vdW-DF3-opt1 predicts that RbBrF2 (No. 166) (remark: without LO-TO splitting) has a top optical phonon of 452 cm⁻¹.

PBEsol gives rocksalt ScP (No. 225) (remark: without LO-TO splitting) a top optical phonon of 322 cm⁻¹.